compound, system, functional, remark, result
the reaction Al(MeCp)Cl* → AlCl* + (MeCp)* on Al-terminated D023-ZrAl3(110), -, rev-vdW-DF2, this method puts whole depositions too far uphill, reaction energy (each species adsorbed separately) 0.28 eV
hydrogenated amorphous silicon carbide (SiC:H) with 42% H (modelled as Si40C44H60), "reaction Si-C + HCl → Si-Cl + H-C of one molecule with one Si-C bond, mean over 3 typical bonds", r²SCAN on r²SCAN+rVV10 geometries, the same calculation in r2SCAN+rVV10 missed its lab check on reaction energies; the glass is a bond-switching model; many such bonds gave no path, "reaction energy (from the free gas and the empty glass, negative if favourable) 1.13 eV"
reaction Al(iPr-amd)Cl* → AlCl* + iPr-amd* on Al-terminated Ni2Al3(10-11), "iPr-amd: N,N'-diisopropylacetamidinate", optB88-vdW//rev-vdW-DF2, this method puts whole depositions too far uphill, reaction energy (each species adsorbed separately) -0.03 eV
bond-breaking step that turns adsorbed CH3CH2CH2 into adsorbed CH3CHCH2 plus hydrogen adatom on Co/Si-terminated CoSi2(110), -, RPBE//rev-vdW-DF2, not checked against measurements, reaction energy (each species adsorbed separately) 0.00 eV
CH3C(CH)NC(CH2)NC(CH2)CH2* → CH3C(C)NC(CH2)NC(CH2)CH2* + H* on Al/Cu-terminated η2-CuAl(001) (axes b < c < a), -, RPBE//rev-vdW-DF2, not checked against measurements, reaction energy (each species adsorbed separately) 0.69 eV
silicon-rich hydrogenated amorphous silicon nitride (SiN:H) with 13% H (modelled as Si52N56H16), "reaction Si-Si + H2 → Si-H + H-Si of one molecule with one Si-Si bond, at one 2.37 Å bond picked as typical, with the attacked Si bonded to 1 H, 2 N and 1 Si, and the leaving Si to 2 N and 2 Si at angles of 105°, 115° and 124° to the bond", r²SCAN+rVV10, this method missed its lab check on reaction energies; the glass is a bond-switching model, "reaction energy (from the free gas and the empty glass, negative if favourable) -0.29 eV"
amorphous La2Hf2O7, "reaction La-O + HF → La-F + H-O of one molecule with one La-O bond, at one 2.4 Å bond picked as typical, with the attacked La bonded to 7 O, and the leaving O to 1 Hf and 2 La at angles of 100° and 106° to the bond", r²SCAN+rVV10, this method missed its lab check on reaction energies; a learned potential made the glass; other bonds change too; the search is unsure in glasses with a metal; the molecule falls apart with no barrier; the attacked bond doesn't fully break, "reaction energy (from the free gas and the empty glass, negative if favourable) -1.32 eV"
α-cristobalite SiO2(101) slab with 4.9 single Si–OH groups per square nanometer of surface, "reaction O-AlMe2* + MeNH2 → O-AlMe(NHMe)* + CH4 (co-reactant's ligand exchange; following O-H* + AlMe3 → O-AlMe2* + CH4; the grafted Al is bonded to one O and one OH of the surface), 1.63 nm² supercell", RPBE//r²SCAN+rVV10, not checked against measurements, "reaction energy (from the separated reactants to the separated products, at the best site found) -1.01 eV; reaction energy (from the separated reactants to the adsorbed products, before desorption) -0.21 eV"